- PbAl2HfO6 (space group P4/mmm): r2SCAN a 3.685 Å, unit cell dimension c 7.432 Å, crystal density 8.815 g/cc, average nearest-neighbor distance ⟨d$_{NN}$⟩ 1.979 Å
- SnSiO4 (space group P21/c), at 7.5 GPa: rigid-ion Morse (force field) V/N 9.8 Å³ per atom
- LaCuSTe (space group P21/c): HSEsol theoretical minimum direct band gap 1.026 eV
- P1 Pb3 Sb1 (space group P3m1), P = 2 GPa: PBEsol V/N 28.2 Å³ per atom